compound & space group & system & functional & remark & result \\
\hline
Si(100)-2×1 surface saturated with H–Si–Si–NH₂ dimers, all oriented the same way within a row & - & F atom (in F4S, which has no bond to the surface; bonded to S; one of 2 alike) of reacted SF6 (split into F4S (with no bond to the surface) and 2 × F (on Si)), coverage 0.85 per nm² & HSE06 ΔSCF on r²SCAN+rVV10 geometries & its lab check passed, but had no case like this; other products may be lower; less sure, as electrons probably drifted into a level that the hole pulls down & F 1s BE (vs. E_vac of the adsorbate-free surface, one-point calibration to experiment) 692.47 eV \\
surface step Rh(acac)3* → Rh(CH₃C(O)CHC(CH₂)O)(acac)2* + H* on a slab of Rh(111) carrying 3.2 preadsorbed C₂H₅ per nm² & - & 1.57 nm² cell, acac: acetylacetonate & RPBE//rev-vdW-DF2 & any barrier to entering the layer is left out & apparent activation energy relative to the gas-phase reactant 4.24 eV \\
h-boron nitride & - & N antisite on the B site complexed with a B vacancy, at the measured lattice, charge -2, spin 1/2, about C1 symmetry, nucleus: B with 3 N at 1.43 to 1.47 Å, 2.46 Å from the atom with the most spin & DD-PBE0 on HSE06 geometries & - & isotropic ¹¹B hyperfine coupling constant -2.00 MHz; dipolar hyperfine coupling T of ¹¹B (A∥ = a_iso + 2T) 0.67 MHz; nuclear quadrupole coupling constant of ¹¹B 3.49 MHz; N↑ − N↓ in the atom's Voronoi cell 0.005 electrons \\
HCOOH on C₂H₅-precovered Ru(101̄5) (5.9 C₂H₅/nm²) & - & 1.35 nm² cell & RPBE//rev-vdW-DF2 & the same calculation in rev-vdW-DF2 missed its lab check on clean surfaces; the layer rearranges into a higher form than its reference, and a lower one may exist; the layer has a lower arrangement that the search missed; the search may have missed a lower arrangement of the layer & E_ads (negative if bound) 0.87 eV \\
dissociation of adsorbed SiH₂Cl₂ into adsorbed SiH₂Cl and adsorbed Cl on the Si-terminated (111) surface of CoSi₂ precovered with 9.0 Cl per nm² & - & 1.12 nm² cell & harmonic transition-state theory on RPBE//rev-vdW-DF2 & the barrier may be too high, as the path starts above the reactants' lowest state; may include a further rebuilding of the surface & log10 of the reactive sticking coefficient at 300 °C, neglecting site blocking by the layer -51.6 \\
C-type yttria & - & N-for-O substitution complexed with an O vacancy, charge 0, spin 1/2, about C1 symmetry, nucleus: N with 4 Y at 2.20 to 2.28 Å, part of the defect, 4.51 Å from the atom with the most spin & r²SCAN on HSE06 geometries & - & quadrupolar coupling constant CQ for nitrogen-14 -0.61 MHz; N↑ − N↓ in the atom's Voronoi cell 0.034 electrons \\
bare Mo(110) & - & C atom (bonded to H and 2 C, and to Mo of the surface; one of 2 alike) of intact adsorbed Ru(EtCp)2, coverage 0.89 per nm² & r²SCAN ΔSCF on r²SCAN+rVV10 geometries & not checked against measurements; partly dissociated, with a bond stretched by over 18% & core-level C 1s binding-energy shift (relative to C bonded to H, 2 C and Ru in gaseous Ru(EtCp)2, the lower in binding energy of 2 such, after adding the adsorbate-free surface's work function) -1.42 eV; initial-state part of the C 1s shift (relative to C bonded to H, 2 C and Ru in gaseous Ru(EtCp)2, the lower in binding energy of 2 such, after adding the adsorbate-free surface's work function) 1.04 eV; final-state (screening) part of the C 1s shift (relative to C bonded to H, 2 C and Ru in gaseous Ru(EtCp)2, the lower in binding energy of 2 such, after adding the adsorbate-free surface's work function) -2.46 eV \\
amorphous Ga-Zn oxide (Ga:Zn = 1:1) & - & O atom (bonded to 2 Ga; 2.82 Å from the defect) at interstitial H (charge -1; as H on metal; nearest metals Zn at 1.6 Å, Zn at 1.8 Å, Ga at 3.1 Å, Ga at 3.1 Å and Zn at 3.3 Å) & HSE06 on r²SCAN geometries & such values missed their lab check; a learned potential made the glass; usually not the lowest form at this charge & ¹⁷O NMR quadrupolar coupling parameter C_Q -6.69 MHz \\
a-Si₃N₄ (4.3 F nm⁻², 4.3 NH nm⁻²) & - & etch step (*N)2(*NH)SiF + HCl(g) → (*N)(*NH)SiClF + *NH (HCl breaking the Si-N back bond (to *N)), at the Si that starts bonded to F at 1.59, N at 1.69, N at 1.80 and N at 1.84 Å, whose 1.80 Å bond breaks, 1.16 nm² cell & HSE06-D3(BJ)//r²SCAN+rVV10 & not checked against measurements; one patch of a glass that a learned potential made; one site of one small amorphous model; the surface is metastable, as it has a lower form & pre-reaction adsorption energy (negative = favorable) -0.42 eV; product energy relative to the separated reactants at the best site found -1.69 eV \\
gas-phase reaction Hf(CH3)2Cp2 + SiCl(OSiH3)3 → Hf(CH3)2CpCl + Si(OSiH3)3(cyclo[CHCHCHCHCH]) & - & second reactant: a molecular model of a chloride; surface modeled: silica & transition-state theory with Eckart tunneling on r²SCAN-D4//ωB97X-D3(BJ) & not checked against measurements & log10(k∞/cm³ molecule⁻¹ s⁻¹) at 100 °C -38.8; log10(k∞/cm³ molecule⁻¹ s⁻¹) at 200 °C -34.2; log10(k∞/cm³ molecule⁻¹ s⁻¹) at 300 °C -31.2; log10(k∞/cm³ molecule⁻¹ s⁻¹) at 400 °C -29.1 \\
wurtzite GaN with Zn on 12.5% of the cation sites and Ge on 12.5% of the cation sites & - & stress-free, one quasi-random Ga36Zn6Ge6N48 cell & r²SCAN+rVV10 & - & effective coordination number of nitrogen 3.9; d_mean(N), bond length 1.939 angstrom \\
alpha-Al2O3 & R-3c & Re on Al's site, charge -1, spin 1/2, about C1 symmetry, nucleus: O with 3 Al at 1.79 to 1.94 Å and 1 Re at 2.08 Å, 2.08 Å from the atom with the most spin & DD-PBE0 on HSE06 geometries & - & isotropic ¹⁷O HFCC 2.38 MHz; anisotropic part b of the ¹⁷O hyperfine interaction (A∥ = a_iso + 2b) -5.34 MHz; e²qQ/h for ¹⁷O 2.54 MHz; N↑ − N↓ in the atom's Voronoi cell 0.048 electrons \\
ordered Hf₀.₅Zr₀.₅O₂ & #7 & Sc-for-Hf substitution complexed with an O vacancy, polar orthorhombic phase, Hf and Zr in alternate (001) planes, charge -1, on the O site with 2 Hf at 2.13 to 2.25 Å and 2 Zr at 2.13 to 2.26 Å, atom: Hf with 6 O at 2.05 to 2.19 Å, 2.1 Å from the defect & HSE06 ΔSCF on r²SCAN geometries & such values missed their lab check, which had only other elements; the frozen core may make Hf's shifts 10 to 20% too large & Hf 4f binding energy shift with respect to the pristine bulk -1.04 eV \\
the reaction CH2CHCHCH* → CH2CHCCH* + H* on Ir(100) & - & - & optB88-vdW//rev-vdW-DF2 & the same calculation in rev-vdW-DF2 missed its lab check & forward activation barrier from the adsorbed reactant 0.46 eV \\
hydroxylated hexagonal La2O3(0001), with 10.0 OH per nm² & - & O atom (in C2H3O2; bonded to C, and to La of the surface; accepting an H bond from O) of the adsorbed product of the step OH* + AcOH → OAc* + H2O, coverage 0.83 per nm² & r²SCAN ΔSCF on r²SCAN+rVV10 geometries & its lab check passed, but had no case like this; one of several forms of this termination; the surface is metastable, as it has a lower form; the substrate's O line converged slowly; the product may have lower forms & O 1s initial-state shift vs. the substrate line 2.11 eV \\
cubic rhodium aluminide (RhAl) & #221 & Ar bound to the Al vacancy & r2SCAN & not checked against measurements; the small cell strains the interstitial, raising its energy & log10 of the vacancy concentration per host atom required to trap 50% of the Ar at 100 °C -94.8; log10 of the vacancy concentration per host atom required to trap 50% of the Ar at 400 °C -52.3; log10 of the vacancy concentration per host atom required to trap 50% of the Ar at 800 °C -32.6 \\
adsorbed Sb 5-mer on clean rutile-type TiO₂(110) & - & unreacted with the surface & rev-vdW-DF2 & the same calculation in r2SCAN+rVV10 missed its lab check; depends on the slab's thickness & ΔE(upright or heaped − flat-lying) -0.74 eV \\
gas-phase SiH₂I₂ + In(CH₃)₃ ligand-exchange product complex before dissociation into SiHI₂CH₃ and InH(CH₃)₂ & - & singlet & PW6B95-D3(BJ)//ωB97X-D3(BJ) & not checked against measurements & enthalpy relative to the separated reactants at 298 K -62.7 kJ mol⁻¹ \\
a free-standing (100) film of 6 cation layers cut from polar orthorhombic (Pca21) HfO2 & - & polar axis c, with 1 NH3 taken up on each face per 25 Å² cell & LDA on r²SCAN+rVV10 geometries & not checked against measurements; the bare film is only metastable & ΔE_ads per NH₃ vs. the bare slab (exothermic if negative) -1.745 eV \\
surface reaction CH₂NH₂_ads → CH₂NH_ads + H_ads on NiSi(010) terminated by both Ni and Si atoms (axis convention b < a < c) & - & - & rev-vdW-DF2 & - & nitrogen-hydrogen distance in the activated complex (bond being broken) 1.55 angstrom; ν_imag of the transition state (magnitude, slab frozen) 747 cm^-1; net charge on the adsorbate at the saddle point (Bader partitioning) -1.13 e; ZPE correction to Ea,fwd -0.22 eV \\
SiO₂ on polar-face Al₀.₂₅Ga₀.₇₅N & - & N atom (bonded to 1 Si at 1.89 Å, 1 Al at 1.96 Å and 2 Ga at 1.97 Å; bonded to the added Si; 1.3 Å into the Al0.25Ga0.75N from the interface at the metal face (0001) of Al0.25Ga0.75N) at a Ga dangling bond (backed by three N) with Si in place of the Ga (charge 0; 0.5 Å into the Al0.25Ga0.75N from the interface at the metal face (0001) of Al0.25Ga0.75N) in a stack & HSE06 & one small model of the interface & IAO partial charge on N in the ground state -0.92 e \\
wurtzite ZnO(0001) carrying 5.6 bridging OH groups per nm² & - & etch step *Zn + *OH + HF(g) + HF(g) → *Zn-F + HF(g) + H2O(g) (HF turning OH into H2O, with a second HF as the proton's relay), 1.08 nm² cell & r²SCAN+rVV10 & not checked against measurements; a higher saddle may lie on the way; the polar slab has an unscreened field; the saddle covers only a later part of the step & energy barrier measured from the path's initial state 0.16 eV; saddle-point energy relative to the separated-reactant asymptote -2.56 eV; overall energy barrier (largest increase from any state to a subsequent one, including desorption) 2.30 eV \\
SiGe (F-43m) with Se on 3.12% of the Si sites (7.3×10²⁰ cm⁻³) & - & ordered alloy, periodic array of neutral dopants, at the undoped r2SCAN lattice, site symmetry -43m, no spin-orbit coupling & TASK on r²SCAN geometries & not checked against measurements; its carriers are neither clearly free nor bound & energy separation of filled and empty bands in the doped crystal at the calculated k-points 0.001 eV \\
(101) surface of α-cristobalite SiO₂ with 4.9 Q³ silanols/nm² & - & band of the Si-O stretch of OH bonded to Si (the lower in wavenumber of 2 such; one mode per cell) at the reacting site before the step O-Mo(NMe2)3* → O-MoH(NMe2)2* + MeN=CH2 (earlier: Mo(NMe2)4 binds at O-H and loses NMe2 as HNMe2), 1.6 nm² cell & rev-vdW-DF2 & not checked against measurements & IR intensity per cell with the field normal to the surface 18 km/mol \\